Calculated properties

compound; symmetry; experiment; functional; enthalpy of formation [eV per atom]
GaN5; Cm, no. 8; -; DFT-HSE06; 0.59
HgAl2GeAs4; I-42m, no. 121; -; r2SCAN+rVV10; -0.29
BaZnOTe; R3m, no. 160; -; rev-vdW-DF2; -1.72
LuCuO3; Pnma; -; r2SCAN+U; -2.26
CoCu2Al7; I4/mmm; -; DFT-r2SCAN; -0.20
Y8ZnHf7N16; R-3m, no. 166; -; DFT-r2SCAN; -1.86
BaSr3Er2Nb2O12; Cm, no. 8; -; r2SCAN+rVV10; -3.48
CdTe; R3m, no. 160; CdTe (F-43m): formation enthalpy -92 kJ/mol, or -0.477 eV/atom (298 K); HSE06+D3; -0.47